Simulation summary

SiH(NMe2)3 adsorbed on bare cubic TaN(100), distorted, coverage 0.65 per nm², intact; rev-vdW-DF2 (remark: the thin slab distorts; the surface is metastable, as it has a lower form); shortest bond from adsorbate N to surface Ta 2.30 angstrom